Q: What does PET-OMAD-S (machine-learned potential) give for beta-Ti3Au?
A: The heat of formation is -0.41 eV/atom.

Q: What does SevenNet-l3i5 (machine-learned potential) give for SnGe4Si (space group Imm2) (at 3 GPa) (remark: without LO-TO splitting)?
A: The highest Γ-point phonon frequency is 359 1/cm.

Q: What does PBEsol give for Mg2Cd3ZnSe6 (space group C222, no. 21)?
A: The harmonic mean of the directional hole effective masses is 0.280 m0, the arithmetic mean of the Voigt and Reuss shear moduli is 16.71 GPa, the E_Hill is 45.30 GPa, the VRH Poisson's ratio is 0.355 and the aggregate compressional wave velocity VP is 3.919 km s⁻¹.

Q: What does r²SCAN give for YHg2 (space group P6/mmm, no. 191)?
A: The frequency of the lowest Γ-point optical mode (negative values denote imaginary frequencies) is 33.58 1/cm.

Q: What does PBEsol give for CuAl3As2Se2 (space group P-4m2, no. 115)?
A: The average electron effective mass is 0.12 m0.

Q: What does PET-MAD-S 1.6 (machine-learned potential) give for AgCdSn (space group I4mm)?
A: The heat of formation is 0.07 eV/atom.

Task: estimate the GAM result for Sc2NS (space group R-3m).
Answer: mean density of states in a window of roughly ±0.4 eV centred on EF 0.345 states/eV per atom

Task: estimate the MACE-MPA-0 (machine-learned potential) result for Hf3SiC (space group Cmcm, no. 63).
Answer: frequency of the lowest Γ-point optical mode (negative values denote imaginary frequencies) 83.61 1/cm

Q: What does PET-OMat-S (machine-learned potential) give for Cs2NiF5 (space group P4/mmm, no. 123) ([001] axis strained uniaxially by -2.4%)?
A: The cell volume per atom is 21.6 Å³ per atom.

Q: What does r²SCAN give for Ru2CuAl9 (space group P-3m1)?
A: The intrinsic resistivity at 300 K is 22.2 μΩ·cm.

Q: What does PET-OMAD-S (machine-learned potential) give for Al3PN2 (space group P3m1)?
A: The arithmetic mean of the Voigt and Reuss shear moduli is 68.16 GPa, the E_Hill is 175.1 GPa, the elastic tensor component C11 is 222.8 GPa, the elastic tensor component C12 is 87.62 GPa, the elastic tensor component C13 is 73.20 GPa and the elastic tensor component C33 is 315.6 GPa.

Q: What does HLE17 give for Mg2ZnO3 (space group Cc) (+2.4% biaxial strain in the (001) plane, other dimensions held)?
A: The calculated direct band gap is 3.586 eV.

Task: estimate the AM05 result for Mg2PdO4 (space group Cmmm).
Answer: heat of formation -1.71 eV/atom

Task: estimate the PBEsol result for BaAgO2 (space group P4/mmm).
Answer: heat of formation -1.51 eV/atom

Task: estimate the r²SCAN result for B2PAs (space group P-4m2, no. 115) (pressurized to 16 GPa).
Answer: frequency of the lowest Γ-point optical mode (negative values denote imaginary frequencies) 259.2 1/cm, Tr(κL)/3 at 300 K 612.6 W/(m K), in-plane (⊥ c) lattice thermal conductivity at 300 K 660.0 W/(m K), lattice contribution to the c-axis thermal conductivity at 300 K 517.8 W/(m K) and average lattice thermal conductivity of the isotopically pure crystal at 300 K 677.4 W/(m K)

Task: estimate the MACE-MPA-0 (machine-learned potential) result for VTi2SiC4 (space group P3m1, no. 156).
Answer: frequency of the lowest Γ-point optical mode (negative values denote imaginary frequencies) 83.66 1/cm